Computed values

crystal  method  shortest interatomic distance across the interface [Å]  interfacial dipole energy [eV]
P63/mcm Hf5Ge3(10-10) on F-43m CdTe(110)  r²SCAN+rVV10  2.76  -0.431
cubic cobalt monosilicide (100) deposited on monoclinic Bi₂Se₃O₁₀ (110)  r²SCAN+rVV10  1.73  -0.0786